First-principles data

We ran DFT (PBEsol) on Mg₂GeSe₄ (Fd3̄m, no. 227) (at 3 gigapascals) and found that its average volume per atom is 22 A^3/atom.
When B₂PAs (P4̄m2, no. 115) is calculated with PET-MAD-S 1.6 (machine-learned potential), the average volume per atom is 13 A^3/atom.